gas-phase silylation reaction SiF4 + SiH4 → SiH3SiF3 + HF
functional: transition-state theory with Eckart tunneling on r2SCAN-D4//ωB97X-D3(BJ)
remark: not checked against measurements
log10 k_HPL at 100 °C (k in cm³/molecule/s): -49.9
log10 k_HPL at 200 °C (k in cm³/molecule/s): -42.0
log10 k_HPL at 300 °C (k in cm³/molecule/s): -36.7
log10 k_HPL at 400 °C (k in cm³/molecule/s): -33.0

H + RhCl(CO)2 → HCl + Rh(CO)2 (abstraction, gas phase)
functional: transition-state theory with Eckart tunneling on PBE0-D3(BJ)//ωB97X-D3(BJ)
remark: not checked against measurements; in ωB97M-V at 300 °C it's limited by collisions, so only an upper bound; part of the path wasn't followed, so the barrier may be higher; overstated, as the saddle lies below the reactants
log10 k_HPL at 100 °C (k in cm³/molecule/s): -8.7
log10 k_HPL at 200 °C (k in cm³/molecule/s): -8.6
log10 k_HPL at 300 °C (k in cm³/molecule/s): -8.6
log10 k_HPL at 400 °C (k in cm³/molecule/s): -8.5

gas-phase formation of MoO2BrCl and SiBrCl3 from MoO2Br2 and SiCl4 via ligand exchange
functional: transition-state theory with Eckart tunneling on ωB97M-V//ωB97X-D3(BJ)
remark: not checked against measurements
log10 k_HPL at 100 °C (k in cm³/molecule/s): -33.4
log10 k_HPL at 200 °C (k in cm³/molecule/s): -29.5
log10 k_HPL at 300 °C (k in cm³/molecule/s): -27.0
log10 k_HPL at 400 °C (k in cm³/molecule/s): -25.2

the gas-phase oxygen transfer Ir(C2H4)Cp + N2O → IrO(C2H4)Cp + N2
functional: transition-state theory with Eckart tunneling on r2SCAN-D4//ωB97X-D3(BJ)
remark: the same calculation in ωB97M-V missed its lab check on rates; spin-contaminated
log10 k_HPL at 100 °C (k in cm³/molecule/s): -14.9
log10 k_HPL at 200 °C (k in cm³/molecule/s): -14.7
log10 k_HPL at 300 °C (k in cm³/molecule/s): -14.5
log10 k_HPL at 400 °C (k in cm³/molecule/s): -14.3

the gas-phase reaction HCl + Si(OCH3)(OSiH3)3 → CH3OH + SiCl(OSiH3)3, second reactant: a molecular model of a methoxy group; surface modeled: silica
functional: transition-state theory with Eckart tunneling on ωB97M-V//ωB97X-D3(BJ)
remark: not checked against measurements
log10 k_HPL at 100 °C (k in cm³/molecule/s): -25.2
log10 k_HPL at 200 °C (k in cm³/molecule/s): -23.0
log10 k_HPL at 300 °C (k in cm³/molecule/s): -21.5
log10 k_HPL at 400 °C (k in cm³/molecule/s): -20.4

the gas-phase abstraction Ru(cymene)(tmm) + H → Ru(cyclo[C(C(CH3)2)CHCHC(CH3)CHCH])(tmm) + H2, cymene: p-cymene, tmm: trimethylenemethane
functional: transition-state theory with Eckart tunneling on ωB97M-V//ωB97X-D3(BJ)
remark: not checked against measurements
log10 k_HPL at 100 °C (k in cm³/molecule/s): -13.2
log10 k_HPL at 200 °C (k in cm³/molecule/s): -12.7
log10 k_HPL at 300 °C (k in cm³/molecule/s): -12.3
log10 k_HPL at 400 °C (k in cm³/molecule/s): -12.0

H + Hf(CH3O)4 → H2 + Hf(CH3O)3(HCHO) (abstraction, gas phase)
functional: transition-state theory with Eckart tunneling on PW6B95-D3(BJ)//ωB97X-D3(BJ)
remark: not checked against measurements
log10 k_HPL at 100 °C (k in cm³/molecule/s): -11.2
log10 k_HPL at 200 °C (k in cm³/molecule/s): -10.8
log10 k_HPL at 300 °C (k in cm³/molecule/s): -10.6
log10 k_HPL at 400 °C (k in cm³/molecule/s): -10.4

gas-phase oxygen transfer Ru(C2H5)Cp(CO) + N2O → RuO(C2H5)Cp(CO) + N2
functional: transition-state theory with Eckart tunneling on PBE0-D3(BJ)//ωB97X-D3(BJ)
remark: the same calculation in ωB97M-V missed its lab check on rates; needs a change of spin, so may be far slower
log10 k (k in cm³ molecule⁻¹ s⁻¹, 100 °C, singlet path, high-pressure limit): -31.5
log10 k (k in cm³ molecule⁻¹ s⁻¹, 200 °C, singlet path, high-pressure limit): -27.7
log10 k (k in cm³ molecule⁻¹ s⁻¹, 300 °C, singlet path, high-pressure limit): -25.1
log10 k (k in cm³ molecule⁻¹ s⁻¹, 400 °C, singlet path, high-pressure limit): -23.3

homogeneous gas-phase protolytic reaction between TiBr4 and HCl producing TiBr3Cl and HBr
functional: transition-state theory with Eckart tunneling on PBE0-D3(BJ)//ωB97X-D3(BJ)
remark: the same calculation in ωB97M-V missed its lab check on rates
log10 k_HPL at 100 °C (k in cm³/molecule/s): -18.7
log10 k_HPL at 200 °C (k in cm³/molecule/s): -17.2
log10 k_HPL at 300 °C (k in cm³/molecule/s): -16.3
log10 k_HPL at 400 °C (k in cm³/molecule/s): -15.5

homogeneous gas-phase protolytic reaction between SiH2I2 and HI producing SiHI3 and H2
functional: transition-state theory with Eckart tunneling on PW6B95-D3(BJ)//ωB97X-D3(BJ)
remark: the same calculation in ωB97M-V missed its lab check on rates
log10 k_HPL at 100 °C (k in cm³/molecule/s): -33.7
log10 k_HPL at 200 °C (k in cm³/molecule/s): -29.3
log10 k_HPL at 300 °C (k in cm³/molecule/s): -26.4
log10 k_HPL at 400 °C (k in cm³/molecule/s): -24.3

gas-phase ligand exchange Cu(Me-amd) + AlCl3 → CuCl + Al(Me-amd)Cl2, Me-amd: N,N'-dimethylacetamidinate
functional: transition-state theory with Eckart tunneling on PW6B95-D3(BJ)//ωB97X-D3(BJ)
remark: not checked against measurements; in ωB97M-V at 300 °C it's limited by collisions, so only an upper bound; overstated, as the saddle lies below the reactants; the pair may be trapped as a complex
log10 k_HPL at 100 °C (k in cm³/molecule/s): -9.6
log10 k_HPL at 200 °C (k in cm³/molecule/s): -9.5
log10 k_HPL at 300 °C (k in cm³/molecule/s): -9.5
log10 k_HPL at 400 °C (k in cm³/molecule/s): -9.5

gas-phase reaction MoO2Br2 + SiF(OSiH3)3 → MoO(OSi(OSiH3)3)Br2F, second reactant: a molecular model of a fluoride; surface modeled: silica
functional: transition-state theory with Eckart tunneling on r2SCAN-D4//ωB97X-D3(BJ)
remark: not checked against measurements; part of the path wasn't followed, so the barrier may be higher
log10 k_HPL at 100 °C (k in cm³/molecule/s): -27.8
log10 k_HPL at 200 °C (k in cm³/molecule/s): -25.4
log10 k_HPL at 300 °C (k in cm³/molecule/s): -23.9
log10 k_HPL at 400 °C (k in cm³/molecule/s): -22.8

gas-phase silylation reaction Pt(CH3)2(CO)2 + SiH4 → Pt(SiH3)(CH3)(CO)2 + CH4
functional: transition-state theory with Eckart tunneling on r2SCAN-D4//ωB97X-D3(BJ)
remark: not checked against measurements
log10 k_HPL at 100 °C (k in cm³/molecule/s): -25.6
log10 k_HPL at 200 °C (k in cm³/molecule/s): -23.1
log10 k_HPL at 300 °C (k in cm³/molecule/s): -21.4
log10 k_HPL at 400 °C (k in cm³/molecule/s): -20.2

gas-phase reaction Mo(CO)5 + cyclo[NHSiH2NHSiH2] → MoH(cyclo[NSiH2NHSiH2])(CO)5, second reactant: a molecular model of a silazane ring of two Si; surface modeled: silicon nitride
functional: transition-state theory with Eckart tunneling on r2SCAN-D4//ωB97X-D3(BJ)
remark: not checked against measurements; a structure keeps a stray imaginary mode
log10 k_HPL at 100 °C (k in cm³/molecule/s): -25.6
log10 k_HPL at 200 °C (k in cm³/molecule/s): -23.3
log10 k_HPL at 300 °C (k in cm³/molecule/s): -21.8
log10 k_HPL at 400 °C (k in cm³/molecule/s): -20.7

the gas-phase ligand exchange SiH2Cl2 + SiH3N(CH3)2 → SiHCl2N(CH3)2 + SiH4
functional: transition-state theory with Eckart tunneling on ωB97M-V//ωB97X-D3(BJ)
remark: not checked against measurements; part of the path wasn't followed, so the barrier may be higher
log10 k_HPL at 100 °C (k in cm³/molecule/s): -26.2
log10 k_HPL at 200 °C (k in cm³/molecule/s): -24.0
log10 k_HPL at 300 °C (k in cm³/molecule/s): -22.5
log10 k_HPL at 400 °C (k in cm³/molecule/s): -21.5

gas-phase formation of MoHI3 and SiH3SiH2I from MoI4 and Si2H6 via ligand exchange
functional: transition-state theory with Eckart tunneling on r2SCAN-D4//ωB97X-D3(BJ) (ωB97X-V for some structures)
remark: not checked against measurements
log10 k_HPL at 100 °C (k in cm³/molecule/s): -25.2
log10 k_HPL at 200 °C (k in cm³/molecule/s): -22.9
log10 k_HPL at 300 °C (k in cm³/molecule/s): -21.3
log10 k_HPL at 400 °C (k in cm³/molecule/s): -20.2

gas-phase formation of SnHCl3 and SiHCl3 from SnCl4 and SiH2Cl2 via ligand exchange
functional: transition-state theory with Eckart tunneling on CCSD(T)//ωB97X-D3(BJ)
remark: not checked against measurements; its basis overbinds saddles with such heavy atoms, so the barrier is probably too low
log10 k_HPL at 100 °C (k in cm³/molecule/s): -34.1
log10 k_HPL at 200 °C (k in cm³/molecule/s): -30.0
log10 k_HPL at 300 °C (k in cm³/molecule/s): -27.4
log10 k_HPL at 400 °C (k in cm³/molecule/s): -25.5

gas-phase oxidative addition of NH3 to Ru(CH2CHCHCH2)(CO)2 to form RuH(CH2CHCHCH2)(NH2)(CO)2
functional: transition-state theory with Eckart tunneling on CCSD(T)//ωB97X-D3(BJ)
remark: the same calculation in ωB97M-V missed its lab check on rates; part of the path wasn't followed, so the barrier may be higher; may be far slower at low pressure; its basis overbinds saddles with such heavy atoms, so the barrier is probably too low
log10 k_HPL at 100 °C (k in cm³/molecule/s): -25.7
log10 k_HPL at 200 °C (k in cm³/molecule/s): -23.2
log10 k_HPL at 300 °C (k in cm³/molecule/s): -21.5
log10 k_HPL at 400 °C (k in cm³/molecule/s): -20.3

gas-phase formation of MoOCl3I and SiH2ClI from MoOCl4 and SiH2I2 via ligand exchange
functional: transition-state theory with Eckart tunneling on PBE0-D3(BJ)//ωB97X-D3(BJ)
remark: not checked against measurements
log10 k_HPL at 100 °C (k in cm³/molecule/s): -24.5
log10 k_HPL at 200 °C (k in cm³/molecule/s): -22.6
log10 k_HPL at 300 °C (k in cm³/molecule/s): -21.3
log10 k_HPL at 400 °C (k in cm³/molecule/s): -20.4

homogeneous gas-phase protolytic reaction between SiH3CH3 and HCl producing SiH3Cl and CH4
functional: transition-state theory with Eckart tunneling on PW6B95-D3(BJ)//ωB97X-D3(BJ)
remark: the same calculation in ωB97M-V missed its lab check on rates
log10 k_HPL at 100 °C (k in cm³/molecule/s): -35.8
log10 k_HPL at 200 °C (k in cm³/molecule/s): -30.9
log10 k_HPL at 300 °C (k in cm³/molecule/s): -27.7
log10 k_HPL at 400 °C (k in cm³/molecule/s): -25.4

the gas-phase abstraction TaF5 + SiCl3 → TaF4 + SiCl3F
functional: transition-state theory with Eckart tunneling on PBE0-D3(BJ)//ωB97X-D3(BJ)
remark: not checked against measurements; a lower saddle may exist; strong spin-orbit coupling is left out
log10 k_HPL at 100 °C (k in cm³/molecule/s): -17.1
log10 k_HPL at 200 °C (k in cm³/molecule/s): -16.7
log10 k_HPL at 300 °C (k in cm³/molecule/s): -16.4
log10 k_HPL at 400 °C (k in cm³/molecule/s): -16.2

homogeneous gas-phase protolytic reaction between SiCl4 and (CH3)3CNH2 producing SiCl3NHC(CH3)3 and HCl
functional: transition-state theory with Eckart tunneling on PBE0-D3(BJ)//ωB97X-D3(BJ)
remark: the same calculation in ωB97M-V missed its lab check on rates
log10 k_HPL at 100 °C (k in cm³/molecule/s): -21.8
log10 k_HPL at 200 °C (k in cm³/molecule/s): -20.4
log10 k_HPL at 300 °C (k in cm³/molecule/s): -19.5
log10 k_HPL at 400 °C (k in cm³/molecule/s): -18.8

gas-phase addition pathway from MoO2I2 + NH3 to Mo(NH2O)(OH)I2
functional: transition-state theory with Eckart tunneling on r2SCAN-D4//ωB97X-D3(BJ)
remark: not checked against measurements; part of the path wasn't followed, so the barrier may be higher; needs a change of spin, so may be far slower; may be far slower at low pressure
log10 of the HPL rate coefficient (cm³ molecule⁻¹ s⁻¹) on the triplet PES at 100 °C: -56.8
log10 of the HPL rate coefficient (cm³ molecule⁻¹ s⁻¹) on the triplet PES at 200 °C: -47.6
log10 of the HPL rate coefficient (cm³ molecule⁻¹ s⁻¹) on the triplet PES at 300 °C: -41.7
log10 of the HPL rate coefficient (cm³ molecule⁻¹ s⁻¹) on the triplet PES at 400 °C: -37.5

gas-phase formation of WO(CH3)Cl3 and Al(CH3)2Cl from WOCl4 and Al(CH3)3 via ligand exchange
functional: transition-state theory with Eckart tunneling on PBE0-D3(BJ)//ωB97X-D3(BJ)
remark: not checked against measurements; overstated, as the saddle lies below the reactants
log10 k_HPL at 100 °C (k in cm³/molecule/s): -11.5
log10 k_HPL at 200 °C (k in cm³/molecule/s): -12.2
log10 k_HPL at 300 °C (k in cm³/molecule/s): -12.7
log10 k_HPL at 400 °C (k in cm³/molecule/s): -13.0

gas-phase reaction MoOF4 + Si(CH3)(OSiH3)3 → Mo(OSi(OSiH3)3)(CH3)F4, second reactant: a molecular model of a methyl; surface modeled: a low-k organosilicate
functional: transition-state theory with Eckart tunneling on PW6B95-D3(BJ)//ωB97X-D3(BJ)
remark: not checked against measurements
log10 k_HPL at 100 °C (k in cm³/molecule/s): -43.7
log10 k_HPL at 200 °C (k in cm³/molecule/s): -37.9
log10 k_HPL at 300 °C (k in cm³/molecule/s): -34.1
log10 k_HPL at 400 °C (k in cm³/molecule/s): -31.3

homogeneous gas-phase protolytic reaction between SiBr4 and HCOOH producing SiBr3OCHO and HBr
functional: transition-state theory with Eckart tunneling on PW6B95-D3(BJ)//ωB97X-D3(BJ)
remark: the same calculation in ωB97M-V missed its lab check on rates; part of the path wasn't followed, so the barrier may be higher
log10 k_HPL at 100 °C (k in cm³/molecule/s): -25.6
log10 k_HPL at 200 °C (k in cm³/molecule/s): -23.3
log10 k_HPL at 300 °C (k in cm³/molecule/s): -21.7
log10 k_HPL at 400 °C (k in cm³/molecule/s): -20.6

gas-phase reaction Hf(MeCp)2(CH3)2 + Si(OH)(NH2)3 → Hf(OSi(NH2)3)(MeCp)(CH3)2 + MeCpH, second reactant: a molecular model of a silanol on nitride; surface modeled: silicon nitride; MeCpH: 1-methylcyclopentadiene
functional: transition-state theory with Eckart tunneling on r2SCAN-D4//ωB97X-D3(BJ)
remark: not checked against measurements; part of the path wasn't followed, so the barrier may be higher
log10 k_HPL at 100 °C (k in cm³/molecule/s): -22.2
log10 k_HPL at 200 °C (k in cm³/molecule/s): -21.1
log10 k_HPL at 300 °C (k in cm³/molecule/s): -20.3
log10 k_HPL at 400 °C (k in cm³/molecule/s): -19.8

the gas-phase oxidative addition Ir(CH2CHCH2)(CO)3 + HCl → IrH(CH2CHCH2)Cl(CO)3
functional: transition-state theory with Eckart tunneling on PW6B95-D3(BJ)//ωB97X-D3(BJ)
remark: the same calculation in ωB97M-V missed its lab check on rates; may be far slower at low pressure
log10 k_HPL at 100 °C (k in cm³/molecule/s): -26.9
log10 k_HPL at 200 °C (k in cm³/molecule/s): -23.9
log10 k_HPL at 300 °C (k in cm³/molecule/s): -21.9
log10 k_HPL at 400 °C (k in cm³/molecule/s): -20.5

the gas-phase reaction HfCl4 + cyclo[NHSiH2NHSiH2] → Hf(NHSiH2NHSiH2Cl)Cl3, second reactant: a molecular model of a silazane ring of two Si; surface modeled: silicon nitride
functional: transition-state theory with Eckart tunneling on PW6B95-D3(BJ)//ωB97X-D3(BJ)
remark: not checked against measurements; a structure keeps a stray imaginary mode; overstated, as the saddle lies below the reactants
log10 k_HPL at 100 °C (k in cm³/molecule/s): -12.2
log10 k_HPL at 200 °C (k in cm³/molecule/s): -12.8
log10 k_HPL at 300 °C (k in cm³/molecule/s): -13.1
log10 k_HPL at 400 °C (k in cm³/molecule/s): -13.4

gas-phase reaction Si(CH3)2(N(CH3)2)2 + Si(OCH3)(OSiH3)3 → Si(CH3)2(OCH3)(N(CH3)2) + Si(OSiH3)3(N(CH3)2), second reactant: a molecular model of a methoxy group; surface modeled: silica
functional: transition-state theory with Eckart tunneling on ωB97M-V//ωB97X-D3(BJ)
remark: not checked against measurements; part of the path wasn't followed, so the barrier may be higher
log10 k_HPL at 100 °C (k in cm³/molecule/s): -30.3
log10 k_HPL at 200 °C (k in cm³/molecule/s): -28.0
log10 k_HPL at 300 °C (k in cm³/molecule/s): -26.4
log10 k_HPL at 400 °C (k in cm³/molecule/s): -25.3

vapor-phase conversion of Si(CH3)3(N(CH3)2) to Si(CH2CH3)(CH3)2(N(CH3)2) through ligand exchange with Zn(C2H5)2 (coproduct Zn(C2H5)(CH3))
functional: transition-state theory with Eckart tunneling on ωB97M-V//ωB97X-D3(BJ)
remark: not checked against measurements
log10 k_HPL at 100 °C (k in cm³/molecule/s): -39.4
log10 k_HPL at 200 °C (k in cm³/molecule/s): -34.8
log10 k_HPL at 300 °C (k in cm³/molecule/s): -31.7
log10 k_HPL at 400 °C (k in cm³/molecule/s): -29.6

gas-phase silylation reaction YCl3 + SiH4 → Y(SiH3)Cl2 + HCl
functional: transition-state theory with Eckart tunneling on PBE0-D3(BJ)//ωB97X-D3(BJ)
remark: not checked against measurements; in ωB97M-V at 300 °C it's limited by the products' separation, so only an upper bound
log10 k_HPL at 100 °C (k in cm³/molecule/s): -38.5
log10 k_HPL at 200 °C (k in cm³/molecule/s): -32.0
log10 k_HPL at 300 °C (k in cm³/molecule/s): -27.7
log10 k_HPL at 400 °C (k in cm³/molecule/s): -24.7